Computed values

PET-MAD-S 1.6+D3(BJ) (machine-learned potential) predicts that BaYSe2H (space group P4/mmm) has a volume of 26.1 Å3/atom.

PET-MAD-S 1.6 (machine-learned potential) predicts that monoclinic K₂AcBiSe₄ (space group P2/m, monoclinic) has a lowest optical-branch frequency at the BZ center (negative for an imaginary mode) of 14.42 cm^-1.